Simulation summary

formula, symmetry, method, E_f [eV per atom]
antiperovskite Ca3SnO, Pm-3m, r2SCAN, -1.8
Ba2WAlO6, Fm-3m, PBEsol, -2.8
SrPdP, P-6m2, r2SCAN, -1.1
Nb4 Ni1, Fmmm, PET-OMat-S (machine-learned potential), 0.0
Ca1 O5 Ti2, C2, PBEsol, -3.2
Mg1 S2 Se1 Zn2, I-4m2, LDA, -1.0
MgZn4SeTe4, Imm2, vdW-DF3-opt2, -0.6
AlB4N5, I-4m2, HSE06, -1.1
Ag1 C1 N1 O1, Cmcm, r2SCAN+D3(BJ), 0.3
In2BSb3, I-4m2, PET-OMAD-S (machine-learned potential), 0.3
ordered Mg0.25Cd0.25Hg0.25Zn0.25S, Pm, HSE06, -0.9
C1 Hf2 Zr2, P4/mmm, r2SCAN, -0.3